Compound & Symmetry & System & Method & Result \\
\hline
Hg3SSeTe & P3m1 & (11-20) surface, 6.7 Å thick layer & SevenNet-l3i5 (machine-learned potential) & surface energy 0.11 J/m² \\
ZnGeP$_2$ & P-4m2 & - & r²SCAN & lattice constant a 3.804 Å; lattice constant c 5.479 Å \\
Be$_4$ReGa & F-43m & neutral interstitial carbon atom (C$_{i}$), 24-site supercell & PBEsol & density of states within about 0.4 eV of the Fermi level 0.350 states/eV per atom \\
FeCo$_5$ & P2/m & - & PBEsol & shortest distance between two atoms 2.437 Å \\